{"compound": "Fe3Co5", "space_group": "R-3m", "system": "gallium substitutional on cobalt (Ga_Co) (next to 8 Co), 1-in-20 replacement", "method": "DFT (r2SCAN)", "substitution energy [eV]": -0.7}
{"compound": "HfWRuC", "space_group": "P-6m2", "method": "DFT (r2SCAN)", "density of states within about 0.4 eV of the Fermi level [states/eV per atom]": 0.498}
{"compound": "Ga3Al2N3P2 (11-20)", "space_group": "R3m", "system": "6.8 Å slab", "method": "DFT (PBEsol)", "ionization energy [eV]": 5.2}
{"compound": "RbCrSe2", "space_group": "R3m", "system": "neutral vacancy on the selenium sublattice (V_Se) (site 2 of 2), 28 atoms per supercell", "method": "DFT-LDA", "net spin moment of the cell [μB]": 23, "largest spin moment on one atom [μB]": 3.639}
{"compound": "ZrSc2RhCu2Al3", "space_group": "Amm2", "method": "vdW-DF3-opt1", "density of states within about 0.4 eV of the Fermi level [states/eV per atom]": 0.695}
{"compound": "TiRh2", "space_group": "Cmmm", "method": "r²SCAN+SOC", "remark": "doubtful: it includes the strain energy of another functional's geometry", "formation energy [eV per atom]": -0.8}
{"compound": "Ni2InGa2 (10-10)", "space_group": "P-3m1", "system": "11.0 Å slab", "method": "DFT (r2SCAN)", "surface energy [J/m²]": 1.6}
{"compound": "PtCu4", "system": "(001) film, approximately 7 Å thick, with Co on the outermost Cu sites", "method": "DFT (r2SCAN)", "density of states within about 0.2 eV of the Fermi level [states/eV per atom]": 0.639, "spin polarisation near the Fermi level [%]": -50.37, "largest spin moment on one atom [μB]": 2.108}
{"compound": "CoPtPdCu", "space_group": "P4mm", "system": "iron substitutional on copper (Fe_Cu), 1-in-8 replacement", "method": "r²SCAN+rVV10", "remark": "doubtful: it includes the strain energy of another functional's geometry", "substitution energy [eV]": -0.3}
{"compound": "HfPd2Cu (110)", "space_group": "P4/mmm", "system": "4.7 Å slab", "method": "hybrid DFT (HSE06)", "remark": "doubtful", "work function [eV]": 4.0}
{"compound": "ZnIn2Se4", "space_group": "Cm", "experiment": "ZnIn2Se4 (phase not stated): band gap 1.82 eV (one of three discrepant reported values)", "method": "HSE06+D3(BJ)", "computed band gap [eV]": 0.6}
{"compound": "lithiotantite (LiTa3O8)", "method": "DFT (PBEsol)", "shear modulus (Hill average) [GPa]": 66.54, "Young's modulus (Hill average) [GPa]": 167.3, "highest zone-centre vibration of the computed cell [cm⁻¹]": 909.5, "Poisson's ratio (Hill average)": 0.257, "longitudinal speed of sound in a polycrystal [km/s]": 4.972, "transverse speed of sound in a polycrystal [km/s]": 2.844}
{"compound": "Hf3ZrS4Se4", "space_group": "P2/m", "system": "neutral vacancy on the hafnium sublattice (V_Hf) (site 2 of 3), 24 atoms per supercell", "method": "HSE06+D3(BJ)", "computed widest gap near the Fermi level [eV]": 1.456, "computed gap between filled and empty levels [eV]": 1.456}
{"compound": "Si7Ge", "space_group": "Cm", "method": "DFT (PBEsol)", "volume [Å³ per atom]": 20}
{"compound": "CoCu4Al5 (010)", "space_group": "C2/m", "system": "8.0 Å slab", "method": "DFT (r2SCAN)", "remark": "doubtful", "density of states within about 0.2 eV of the Fermi level [states/eV per atom]": 0.443}
{"compound": "PdCuSn4", "space_group": "Fmmm", "system": "neutral interstitial boron (B_i), 24-atom simulation cell, with respect to the elemental phases", "method": "BLYP", "remark": "doubtful: it includes the strain energy of another functional's geometry", "formation energy [eV]": 2.9}
{"compound": "CdO (0001)", "space_group": "P6_3/mmc", "system": "11.8 Å slab", "method": "HSE12", "remark": "doubtful: this k-mesh is coarse for a metal", "electron affinity [eV]": 4.2}
{"compound": "Heusler NbRu2Al", "system": "cadmium substitutional on aluminum (Cd_Al), 1-in-8 replacement", "method": "DFT (PBEsol)", "density of states within about 0.4 eV of the Fermi level [states/eV per atom]": 0.266}
{"compound": "Ta2WMo", "space_group": "F-43m", "system": "silver substitutional on molybdenum (Ag_Mo), 1-in-8 replacement", "method": "WC", "density of states within about 0.4 eV of the Fermi level [states/eV per atom]": 0.720}
{"compound": "Ca2W2N5", "space_group": "C2/m", "system": "(001) surface, 11.4 Å film", "method": "DFT (r2SCAN)", "work function [eV]": 2.7}
{"compound": "NbW3Mo2C3", "space_group": "P3m1", "system": "neutral Mo vacancy (site 1 of 2), 36-atom cell, from the pure elements", "method": "hybrid DFT (HSE06)", "remark": "doubtful: it includes the strain energy of another functional's geometry", "formation energy [eV]": 4.1}
{"compound": "Mg4Cu2AuGe", "space_group": "C2/m", "method": "DFT (PBEsol)", "density of states within about 0.4 eV of the Fermi level [states/eV per atom]": 0.285, "energy of mixing from Mg4Au3Ge and Mg4Cu3Ge in the R-3m structure [meV/atom]": -14.50}
{"compound": "ZrNb11Mo20", "space_group": "I4/mmm", "method": "r²SCAN+D3(BJ)-ATM", "density of states within about 0.4 eV of the Fermi level [states/eV per atom]": 0.567}
{"compound": "TaRu6Al5", "space_group": "Cmmm", "system": "neutral vacancy on the ruthenium sublattice (V_Ru) (next to 7 Al, 6 Ru and 1 Ta), 36 atoms per supercell", "method": "HSEsol", "density of states within about 0.4 eV of the Fermi level [states/eV per atom]": 0.442}
{"compound": "ZnSiO3 (001)", "space_group": "Pnma", "system": "9.6 Å slab", "method": "hybrid DFT (HSE06)", "mean distance to the nearest neighbour [Å]": 1.807, "distance between the film's outermost nuclei [Å]": 8.913, "shortest distance between two atoms [Å]": 1.669}
{"compound": "Ag3AsS4 (100)", "space_group": "I-42m", "system": "14.1 Å slab", "method": "optPBE-vdW", "electron affinity [eV]": 5.2}
{"compound": "post-perovskite MgGeO3", "space_group": "Cmcm", "system": "C substituting for O (4-fold site), 1 in 30", "method": "hybrid DFT (HSE06)", "remark": "doubtful: two programs disagree under PBEsol", "largest spin moment on one atom [μB]": 1.085}
{"compound": "awaruite (Ni3Fe)", "system": "niobium substitutional on iron (Nb_Fe), 1-in-8 replacement", "method": "MACE-MPA-0 (machine-learned potential)", "substitution energy [eV]": -0.2}
{"compound": "Ba4Ca4ZnCd3", "space_group": "Cm", "method": "DFT (PBEsol)", "energy of mixing from BaCaZn and BaCaCd in the Cmcm structure [meV/atom]": 3.770}
{"compound": "RhNiAl2 (110)", "space_group": "Fm-3m", "system": "16.6 Å slab", "method": "DFT (r2SCAN)", "density of states within about 0.2 eV of the Fermi level [states/eV per atom]": 0.525}
{"compound": "SnGe5 (010)", "space_group": "P2_1/m", "system": "film thickness: 6.2 Å, termination: H", "method": "DFT (r2SCAN)", "surface energy relative to the bulk and H2 molecules [J/m²]": 0.327}
{"compound": "MgRuGa", "system": "(100) film, slab thickness of about 10 Å, indexed in the ordered cell, Ga atoms nearest the surface replaced with In", "method": "DFT (r2SCAN)", "work function [eV]": 4.2}